| formula | space group | system | measured | functional | remark | result |
|---|---|---|---|---|---|---|
| Nb4SiGeC2 | P-6m2 | - | - | PET-OMat-S (machine-learned potential) | - | lowest optical phonon at the zone centre (negative if imaginary) 94.64 cm⁻¹ |
| BaAu3Ge | I4mm | - | - | r²SCAN | - | density of states within about 0.2 eV of the Fermi level 0.417 states/eV per atom; Drude plasma energy (mean over directions) 3.615 eV; Drude plasma energy (in the basal plane) 3.536 eV; Drude plasma energy (along c) 3.768 eV; resistivity times mean free path, ρλ (mean over directions) 21.09 10⁻¹⁶ Ω m²; resistivity times mean free path, ρλ (in the basal plane) 21.32 10⁻¹⁶ Ω m² |
| La6As2PSb3 | C2/m | - | - | LDA | - | density of states within about 0.4 eV of the Fermi level 0.234 states/eV per atom |
| RhGaS | Pmn21 | - | - | HSE06 | - | theoretical band gap 0.82 eV |
| 2H-tantalum diselenide | - | - | - | rev-vdW-DF2 | - | lowest optical phonon at the zone centre (negative if imaginary) 13.74 cm⁻¹ |
| Ag₁₀PtAu | #69 | (100) in-plane biaxial strain of +3%, no out-of-plane cell relaxation | - | HSEsol | - | density of states within about 0.4 eV of the Fermi level 0.239 states/eV per atom; energy relative to the unstrained cell 23.09 meV/atom; mean in-plane stress, positive in tension 6.764 GPa |
| Os₆AlSi | #123 | - | - | PET-OMat-S (machine-learned potential) | - | energy of formation 0.29 eV per atom |
| Ca₄ZnAg | #97 | - | - | HSE06 | - | density of states within about 0.4 eV of the Fermi level 0.644 states/eV per atom; highest zone-centre vibration of the computed cell 170.7 cm⁻¹ |
| YCrF₆ | #148 | (0001) in-plane biaxial strain of -4.5%, no out-of-plane cell relaxation | - | PBEsol | - | lowest optical phonon at the zone centre (negative if imaginary) 80.97 cm⁻¹ |
| BaPtSb₂ | #10 | - | - | MACE-MPA-0 (machine-learned potential) | - | energy of formation -0.78 eV per atom |
| Au₂CuSn | #160 | - | - | HSE06 | - | density of states within about 0.2 eV of the Fermi level 0.268 states/eV per atom; mean Fermi velocity 12.11 10⁵ m/s; shear modulus (Hill average) 8.95 GPa; Young's modulus (Hill average) 25.99 GPa; elastic constant C11 120.3 GPa; elastic constant C12 85.39 GPa |
| LaYCu₂O₄ | #164 | 1/1 SL | - | r²SCAN | - | energy of formation -2.56 eV per atom |
| Hf₄AgN₂S | #187 | - | - | PET-OMat-S (machine-learned potential) | - | shear modulus (Hill average) 78.18 GPa; Young's modulus (Hill average) 200.1 GPa; elastic constant C11 257.1 GPa; elastic constant C12 85.52 GPa; elastic constant C13 109.5 GPa; elastic constant C33 240.0 GPa |
| Zr₃VIn₂C₂ | #156 | - | - | r²SCAN | - | density of states within about 0.2 eV of the Fermi level 0.385 states/eV per atom |
| Cd₄SeTe₃ | #38 | - | - | optB88-vdW | doubtful: it includes the strain energy of another functional's geometry | energy of formation -0.44 eV per atom |
| MgGa₄O₇ | #15 | at 3 GPa | - | r²SCAN | - | lattice constant a 12.45 Å; lattice constant b 8.798 Å; lattice constant c 5.438 Å; density 4.792 g/cm³; mean distance to the nearest neighbour 1.834 Å; shortest distance from Ga to its first shell of neighbours 1.796 Å |
| InGaSSe | #160 | (0001) in-plane biaxial strain of -3%, no out-of-plane cell relaxation | - | vdW-DF3-opt1 | - | theoretical band gap 0.86 eV |
| PdTl₂F₆ | #225 | - | - | r²SCAN | without LO-TO splitting | top optical phonon 589 cm⁻¹ |
| KTlSeS | #46 | +2.25% strain along [010], no Poisson relaxation | - | r²SCAN | - | mean distance to the nearest neighbour 2.819 Å; shortest distance from Tl to its first shell of neighbours 2.586 Å; longest distance from Tl to its first shell of neighbours 2.690 Å |
| BeTe | R-3m | - | BeTe (zincblende, F-43m): hole mobility 20 cm²/(V s) (298 K) | PBEsol on HSE06 bands + spin-orbit coupling | - | electron mobility at 300 K (mean over directions) 147.5 cm²/(V s); electron mobility at 300 K (in the basal plane) 196.9 cm²/(V s); electron mobility at 300 K (along c) 48.65 cm²/(V s); hole mobility at 300 K (mean over directions) 527.6 cm²/(V s); hole mobility at 300 K (in the basal plane) 761.9 cm²/(V s); hole mobility at 300 K (along c) 58.93 cm²/(V s) |
| Ru₂CuAl₃ | #123 | - | - | SevenNet-l3i5 (machine-learned potential) | - | volume 13.5 Å³ per atom |
| Cr₃N₂ | #166 | - | - | r²SCAN | - | density 7.006 g/cm³; mean distance to the nearest neighbour 1.968 Å; lattice constant a 2.651 Å; lattice constant c 21.49 Å; mean distance from the Cr site to its first shell of neighbours 1.989 Å |
| SiSSe | #65 | - | - | r²SCAN+D3(BJ) | - | volume 24.7 Å³ per atom |
| TaPd₂Cu | #139 | - | - | HSE06 | - | energy of formation -0.41 eV per atom |
| Y4Au3Zn | P4/mmm | - | - | AM05 | - | volume 22.2 Å³ per atom |
| ScZr₃Ga₂ | #115 | - | - | revTPSS | doubtful: it includes the strain energy of another functional's geometry | energy of formation -0.43 eV per atom |
| Cu₂CrBr₆ | #148 | - | - | PBEsol | - | density of states within about 0.2 eV of the Fermi level 0.786 states/eV per atom; spin polarisation near the Fermi level -99.10 %; largest spin moment on one atom 3.290 μB |
| InGaS₂ | #15 | - | - | MACE-MPA-0 (machine-learned potential) | without LO-TO splitting | top optical phonon 338 cm⁻¹ |
| NiAs-type magnesium selenide | - | - | - | r²SCAN | - | volume 20.5 Å³ per atom |
| Ta3Pd | Cmmm | - | - | LDA | - | density of states within about 0.2 eV of the Fermi level 0.895 states/eV per atom; mean Fermi velocity 4.377 10⁵ m/s; shear modulus (Hill average) 69.20 GPa; Young's modulus (Hill average) 188.4 GPa; Poisson's ratio (Hill average) 0.361; longitudinal speed of sound in a polycrystal 4.397 km/s |
| In4P3Sb | P3m1 | - | - | rMS-RPBEl | - | energy of formation -0.13 eV per atom |
| In₆Te₅S | #8 | - | - | LDA | doubtful: it includes the strain energy of another functional's geometry | energy of mixing from InTe and InS in the R-3m structure 10.32 meV/atom |